First-principles data

With a search for surface states (r²SCAN), we obtain for Mg7Zn3O10 in Cmmm, orthorhombic (remark: may differ on a face or cut of like energy) a calculated extent of unoccupied surface states into the band gap of 0.53 eV, a calculated extension of filled surface states into the gap from the valence band edge of 0.19 eV and a calculated part of the energy gap E_g taken up by surface states of 0.71 eV.